Calculated properties

bare anatase TiO2(101), C atom (in C3H9Si; bonded to 3 H and Si; one of 3 alike) of the adsorbed product of the step SiMe3(NMe2) → SiMe3* + NMe2*, coverage 0.86 per nm² | r2SCAN on r2SCAN+rVV10 geometries (remark: the product may have lower forms) | initial-state Bader charge of C (no core hole) -0.77 e | net Bader charge of the core-ionized carbon atom, core-hole charge included -1.41 e | adsorbate Bader electron gain in the core-hole state (overstates charge transfer) 0.12 | spread of the C 1s initial-state shifts across like atoms (highest minus lowest) 0.19 eV
clean Ge(001)-(2×1), reaction B (second layer) + Ge (top layer) → B (top layer) + Ge (second layer) (direct exchange between the top two layers; the two bonded atoms swap places directly, with no adatom or vacancy to help), 2.56 nm² cell | HSE06-D3(BJ)//r2SCAN+rVV10 (remark: not checked against measurements; a bare dimer is flat rather than buckled in some state) | activation energy barrier (Ea) 2.23 eV | backward reaction barrier 1.96 eV